PET-OMAD-S (machine-learned potential) run on SnGe₁₀Si (P3m1), point defect V_Sn[0], 48-atom host supercell, chemical potentials taken from the elemental phases finished: defect formation energy = 1.30 eV
r2SCAN+D3(BJ)+SOC run on Sn₄S₅Te₃ (P3m1), point defect V_S[0] (site 3 of 5), 36-atom host supercell, chemical potentials taken from the elemental phases (remark: doubtful: it includes the strain energy of another functional's geometry) finished: defect formation energy = 2.60 eV
BEEF-vdW run on FrMnO₆At (P312), point defect Frᵢ[0], 27-atom host supercell, chemical potentials taken from the elemental phases (remark: not the ground state; doubtful: it includes the strain energy of another functional's geometry) finished: defect formation energy = -1.75 eV
HSE06 run on PtSnNb₂S₈, point defect Pt_Nb[0] (site 2 of 2) in a sheet, 36-atom host supercell, chemical potentials taken from the elemental phases (remark: doubtful: it includes the strain energy of another functional's geometry) finished: defect formation energy = 2.04 eV
PBEsol run on Sc4Si3 (I-43d), neutral B interstitial, 28-atom cell, Si-rich finished: defect formation energy = 0.89 eV
optB88-vdW run on W₂SSe₂Te (P3m1), point defect V_Se[0] (site 1 of 2), 24-atom host supercell, chemical potentials taken from the elemental phases (remark: doubtful: it includes the strain energy of another functional's geometry) finished: defect formation energy = 2.73 eV
MACE-MPA-0 (machine-learned potential) run on La2CuZnSi2 (P-6m2), neutral Si-on-Cu antisite, 24-atom cell, from the pure elements finished: defect formation energy = -0.63 eV
HSE06 run on LaRhNiSnAs (P4/nmm), point defect V_As[0], 30-atom host supercell, chemical potentials taken from the elemental phases (remark: doubtful: it includes the strain energy of another functional's geometry) finished: defect formation energy = 4.14 eV
r²SCAN run on YScAgIn (F4̄3m), point defect V_Ag[0], 32-atom host supercell, chemical potentials taken from the elemental phases finished: defect formation energy = 1.18 eV
BEEF-vdW run on Co3PdNi3 (I4mm), neutral Ni vacancy (next to 8 Co and 4 Ni), 35-atom cell, from the pure elements (remark: doubtful: it includes the strain energy of another functional's geometry) finished: defect formation energy = 1.49 eV
rVV10 run on TiMo2NbSe8 (Pmm2), neutral Se vacancy (next to 2 Mo and 1 Ti), 24-atom cell, from the pure elements finished: defect formation energy = 2.06 eV
HSE06 run on HfNbCN (P3m1), neutral Hf vacancy (next to 6 N), 32-atom cell, from the pure elements (remark: doubtful: it includes the strain energy of another functional's geometry) finished: defect formation energy = 3.89 eV
PBEsol run on SrIr₂B₂ (Fddd), point defect V_Sr[0], 30-atom host supercell, chemical potentials taken from the elemental phases finished: defect formation energy = 3.55 eV
PBEsol run on Ta₂W₃C₅ (Amm2), point defect V_W[0] (site 2 of 2), 30-atom host supercell, chemical potentials taken from the elemental phases finished: defect formation energy = 5.54 eV
r2SCAN+SOC run on Cs₄CaF₅ (I4/m), point defect V_Cs[0], 30-atom host supercell, chemical potentials taken from the elemental phases (remark: doubtful: it includes the strain energy of another functional's geometry) finished: defect formation energy = 0.39 eV
PBEsol run on Ba₂Pt₃PdGa₄ (C222), point defect V_Ga[0] (site 2 of 3), 30-atom host supercell, chemical potentials taken from the elemental phases finished: defect formation energy = 1.66 eV
PET-OMat-S (machine-learned potential) run on RbAuC₂ (P4/mmm), point defect Rbᵢ[0], 32-atom host supercell, chemical potentials taken from the elemental phases finished: defect formation energy = -0.67 eV
r2SCAN+SOC run on Ti₂Pt₂SSe₇ (P3m1), point defect S_Se[0] (site 2 of 7), 36-atom host supercell, chemical potentials taken from the elemental phases (remark: doubtful: it includes the strain energy of another functional's geometry) finished: defect formation energy = -0.27 eV
HSE06 run on Rb₂LaBiSe₄ (P2/m), point defect Bi_La[0], 32-atom host supercell, chemical potentials taken from the elemental phases (remark: doubtful: it includes the strain energy of another functional's geometry) finished: defect formation energy = 4.74 eV
HSE06 run on Y2Cu2Ga (C2/m), neutral Ga-on-Y antisite, 35-atom cell, from the pure elements (remark: doubtful: it includes the strain energy of another functional's geometry) finished: defect formation energy = 0.16 eV
SevenNet-0 (machine-learned potential) run on PdCu₄Sb (F4̄3m), point defect V_Cu[0], 24-atom host supercell, chemical potentials taken from the elemental phases finished: defect formation energy = 0.17 eV
HSE06 run on AgIn₂Ga₉ (P4/mmm), point defect V_In[0], 24-atom host supercell, chemical potentials taken from the elemental phases (remark: doubtful: it includes the strain energy of another functional's geometry) finished: defect formation energy = 0.35 eV
HSE06 run on Mg₆YTi (P4/mmm), point defect Y_Mg[0] (site 2 of 2), 32-atom host supercell, chemical potentials taken from the elemental phases (remark: doubtful: it includes the strain energy of another functional's geometry) finished: defect formation energy = 0.31 eV
SevenNet-l3i5 (machine-learned potential) run on CdSnAs₂ (P4̄m2), point defect V_As[0], 32-atom host supercell, chemical potentials taken from the elemental phases finished: defect formation energy = 1.10 eV
r²SCAN run on Y₁₀Sn₃Te₃ (P6̄2m), point defect Sn_Te[0], 32-atom host supercell, chemical potentials taken from the elemental phases finished: defect formation energy = 0.60 eV
PBEsol run on In₅Al₃PSb₇ (Pm), point defect V_In[0] (site 4 of 5), 32-atom host supercell, chemical potentials taken from the elemental phases (remark: doubtful) finished: defect formation energy = 2.39 eV
optB88-vdW run on Ga₇P₂As₄Sb (Cm), point defect Ga_As[0] (site 4 of 4), 42-atom host supercell, chemical potentials taken from the elemental phases (remark: doubtful: it includes the strain energy of another functional's geometry) finished: defect formation energy = 1.73 eV
r²SCAN run on Cs₂SnZn₂Te₄ (P1̄), point defect V_Cs[0], 27-atom host supercell, chemical potentials taken from the elemental phases (remark: doubtful: it includes the strain energy of another functional's geometry) finished: defect formation energy = 2.33 eV
r²SCAN run on IrCo₂Ni₃Si₆ (Pmm2), point defect V_Ni[0] (site 1 of 3), 48-atom host supercell, chemical potentials taken from the elemental phases finished: defect formation energy = 1.35 eV
MACE-MPA-0 (machine-learned potential) run on Fe₅Co₆Ga (Immm), point defect Fe_Co[0] (next to 6 Co, 6 Fe and 2 Ga), 24-atom host supercell, chemical potentials taken from the elemental phases finished: defect formation energy = 0.14 eV
r²SCAN run on CsVI3 (P63/mmc), neutral V vacancy, 30-atom cell, from the pure elements (remark: not the ground state) finished: defect formation energy = 1.68 eV
OFR2 run on ZrMoN₂ (R3̄), point defect V_Mo[0] (site 1 of 2), 48-atom host supercell, chemical potentials taken from the elemental phases (remark: doubtful: it includes the strain energy of another functional's geometry) finished: defect formation energy = 1.68 eV